r²SCAN run on TaAl3 [I4/mmm], D022 structure, under a constant hydrostatic tension of 2 GPa, in tension along [001], other stresses relaxed, stress and strain counted from the hydrostatic state (remark: past the first instability in r2SCAN) finished: lateral strain in the [100] direction at 30% elongation = -1.8 %
HSE06 (partly with r2SCAN force constants) + T-matrix and Boltzmann transport run on ZnTe [No. 216], H interstitial (H_i), -1 charge state, 1 × 10²⁰ defects per cm³, excluding phonon scattering by free carriers (remark: the same calculation in r2SCAN missed its lab check on dopants that give free carriers; the defect's scattering is probably a little low; rough, as an atom is too loosely held to be harmonic) finished: avg. phonon-defect relaxation rate 1/τ_def (f = 0.5 THz) = 1.7 ns⁻¹, avg. phonon-defect relaxation rate 1/τ_def (f = 1 THz) = 18 ns⁻¹, avg. phonon-defect relaxation rate 1/τ_def (f = 1.5 THz) = 51 ns⁻¹, avg. phonon-defect relaxation rate 1/τ_def (f = 2 THz) = 59 ns⁻¹
HSE run on an N vacancy with added H near the interface of HfO2 on GaN(0001), 1.5 Å into the GaN from interface 1, the Ga face, (0001), of GaN against HfO2 (remark: one site in one model; the passivant doesn't stay bonded at the defect; its depth differs with its charge; this method missed its lab check) finished: a_iso (69Ga, atom with the most spin, q = +3) = 1436.2 MHz
transition-state theory with Eckart tunneling on CCSD(T)//ωB97X-D3(BJ) run on the gas-phase protolysis MoOCl3F + HF → MoOCl2F2 + HCl (remark: the same calculation in ωB97M-V missed its lab check on rates; its basis overbinds saddles with such heavy atoms, so the barrier is probably too low) finished: log10 of the high-pressure-limit rate constant (cm³ molecule⁻¹ s⁻¹) at 100 °C = -17.8, log10 of the high-pressure-limit rate constant (cm³ molecule⁻¹ s⁻¹) at 200 °C = -16.9, log10 of the high-pressure-limit rate constant (cm³ molecule⁻¹ s⁻¹) at 300 °C = -16.2, log10 of the high-pressure-limit rate constant (cm³ molecule⁻¹ s⁻¹) at 400 °C = -15.8
r²SCAN run on amorphous In-Ga-Zn oxide (In:Ga:Zn = 1:1:2), Ga atom (bonded to 4 O; 3.42 Å from the defect) at interstitial H (charge -1; as H on metal; nearest metals Zn at 1.6 Å, In at 1.9 Å, Ga at 2.5 Å, Ga at 3.0 Å and Ga at 3.4 Å) (remark: not checked against measurements; a learned potential made the glass; usually not the lowest form at this charge; includes a lasting rearrangement of the glass; without the cell's charged background, about 0.2 eV higher per unit of positive charge; with the core hole its sign may differ) finished: initial-state chemical shift of the Ga 1s binding energy from its mean in the defect-free film = -0.10 eV, initial-state Ga 1s core-level binding energy shift relative to the same atom in the defect-free structure = 0.06 eV
HSE06 (partly with r2SCAN force constants) + T-matrix run on zinc-blende SiC, Mg dopant on a C site (Mg_C), charge state +4, Mg relaxed off-center, resembling an interstitial–vacancy pair (remark: not checked against measurements; the defect's scattering is probably a little low; a charged defect's resonance can depend on the cell's size; from a small supercell, whose images affect the defect strongly) finished: lowest-lying phonon scattering resonance frequency, phase-shift derived, sharp or broad = 4.2 THz
r2SCAN ΔSCF on r2SCAN+rVV10 geometries run on (101) face of alpha-cristobalite (SiO2) bearing 4.9 NH2 groups per square nanometer, Al atom (in AlCl2; bonded to 2 Cl, and to 2 N of the surface) of the adsorbed product of the step N-H* + AlCl3 → N-AlCl2* + HCl, adsorbed at an areal density of 0.61/nm² (remark: its lab check passed, but had no case like this; one of several forms of this termination; the surface is metastable, as it has a lower form; its calibration, in a metal, may not carry over; the product may have lower forms) finished: Al 2p3/2 binding energy (referenced to the vacuum level of the adsorbate-free surface, calibrated to one measured line) = 78.97 eV
r²SCAN run on centrosymmetric orthorhombic (Pbcn) Hf0.5Zr0.5O2 with Ti dopants on 12.5% of the metal sites, on a (111) polar-phase template at +2% epitaxial strain, in its own energetically favored orientation, one Hf14Zr14Ti4O64 quasirandom configuration (remark: not checked against measurements) finished: min(apc, bpc, cpc) = 4.988 Å, pseudocubic lattice parameter bpc, with apc ≤ bpc ≤ cpc = 5.168 Å, length of the longest pseudocubic cell edge = 5.542 Å